Computed values

According to MS1, Hf2Pt2GaBi (I-42d) has a mean electron mass of 0.70 m_e.

According to rVV10, a 2D sheet of PtSSe (#6) (1 layer) has an electron affinity of 4.68 eV.

According to PET-OMat-S (machine-learned potential), a neutral interstitial B atom (B_{i}) in HfPdZn4 (#191) (36-atom cell, from the pure elements) has a defect formation energy of 1.20 eV.

According to LDA, Sn-site Pb (Pb_{Sn}) in a sheet of Hf2SnSe6 (1 in 4) has a computed widest gap near the Fermi level of 0.708 eV and a computed gap between filled and empty levels of 0.000 eV.